Simulation summary

r2SCAN gives the (10-10) NiAuBi₂ surface (space group P-3m1) a ΔE_H₂O* (r2SCAN) of -0.22 eV, a ΔE_NH₃* (r2SCAN) of -0.23 eV and an adsorption energy of H₂O relative to that of NH₃ at the r²SCAN level of 0.011 eV. r2SCAN predicts that the (105) surface of UIrGe2 (space group Immm) has a ΔE_H₂O* (r2SCAN) of -0.84 eV, a ΔE_NH₃* (r2SCAN) of -1.13 eV and an adsorption energy of H₂O relative to that of NH₃ at the r²SCAN level of 0.286 eV. r2SCAN predicts that the (01-12) surface of 3R-AgNiO2 (space group R-3m) has a ΔE_H₂O* (r2SCAN) of -0.59 eV, a ΔE_NH₃* (r2SCAN) of -0.71 eV and an adsorption energy of H₂O relative to that of NH₃ at the r²SCAN level of 0.115 eV. r2SCAN predicts that the (010) Ag₈GaAl₂ surface (space group P2₁/m) (slab: large) has a ΔE_H₂O* (r2SCAN) of -0.38 eV, a ΔE_NH₃* (r2SCAN) of -0.64 eV and an adsorption energy of H₂O relative to that of NH₃ at the r²SCAN level of 0.263 eV. r2SCAN predicts that the (010) Rb₂NiAuO₄ surface (space group Amm2) has a ΔE_H₂O* (r2SCAN) of -0.86 eV, a ΔE_NH₃* (r2SCAN) of -0.50 eV and an adsorption energy of H₂O relative to that of NH₃ at the r²SCAN level of -0.365 eV. r2SCAN gives the (112) perovskite gadolinium nickelate surface (space group Pnma) (slab: large) a ΔE_H₂O* (r2SCAN) of -0.91 eV, a ΔE_NH₃* (r2SCAN) of -1.18 eV and an adsorption energy of H₂O relative to that of NH₃ at the r²SCAN level of 0.274 eV. r2SCAN predicts that the (115) Li₆MgNi₇O₁₆ surface (space group P-1) has a ΔE_H₂O* (r2SCAN) of -0.76 eV. r2SCAN gives the (0001) W₇Mo surface (space group R-3m) (slab: large) a ΔE_H₂O* (r2SCAN) of -0.88 eV, a ΔE_NH₃* (r2SCAN) of -1.23 eV and an adsorption energy of H₂O relative to that of NH₃ at the r²SCAN level of 0.35 eV. r2SCAN gives the (001) Mn₃FeCo₄ surface (space group P4/mmm) a ΔE_H₂O* (r2SCAN) of -0.62 eV, a ΔE_NH₃* (r2SCAN) of -0.86 eV and an adsorption energy of H₂O relative to that of NH₃ at the r²SCAN level of 0.24 eV. r2SCAN gives the (10-10) ErCo₃Ni₂ surface (space group P6/mmm) a ΔE_H₂O* (r2SCAN) of -0.86 eV, a ΔE_NH₃* (r2SCAN) of -0.93 eV and an adsorption energy of H₂O relative to that of NH₃ at the r²SCAN level of 0.070 eV. r2SCAN gives the (201) MgAg₆Al surface (space group P4/mmm) a ΔE_H₂O* (r2SCAN) of -0.71 eV, a ΔE_NH₃* (r2SCAN) of -0.91 eV and an adsorption energy of H₂O relative to that of NH₃ at the r²SCAN level of 0.207 eV. r2SCAN predicts that Ho₂RuIr₃ (space group P6₃/mmc) has a ΔE_H₂O* (r2SCAN) of -1.24 eV, a ΔE_NH₃* (r2SCAN) of -1.28 eV and an adsorption energy of H₂O relative to that of NH₃ at the r²SCAN level of 0.037 eV. r2SCAN predicts that the (121) Zr₃Cu₄Ge₄ surface (space group Immm) has a ΔE_H₂O* (r2SCAN) of -0.98 eV, a ΔE_NH₃* (r2SCAN) of -1.29 eV and an adsorption energy of H₂O relative to that of NH₃ at the r²SCAN level of 0.311 eV.